Calculated properties

monoclinic SnGe2SSe5 in Cm was studied in rev-vdW-DF2, where its formation energy equals -0.21 eV per atom.
tetragonal CaFe2Si2 in I4/mmm (P = 2 GPa) was studied in MS0, where its volume equals 15.2 Å³ per atom.
Within MACE-MPA-0 (machine-learned potential), tetragonal CsNaZn2P2 in P4mm is found to have a bulk modulus of 29 GPa.
Within HSE06+D3, triclinic C4H20B4Cl2N2O6 in P-1 (P = 0.5 GPa) is found to have a lattice constant a of 5.160 Å, a lattice constant b of 8.540 Å, a density of 1.468 g/cm³, a mean distance to the nearest neighbour of 1.151 Å, a shortest distance from Cl to its first shell of neighbours of 2.054 Å and a longest distance from Cl to its first shell of neighbours of 2.153 Å.